First-principles data

Formula & Method & Remark & Calculated Tauc bandgap E$_g$ [eV] & Index of refraction at 633 nm \\
\hline
amorphous HfBaO$_x$N$_y$ (Hf:Ba = 60:40, O:N = 50:50) & r2SCAN with HSE06's shift & a learned potential made the glass & 3.23 & 2.247 \\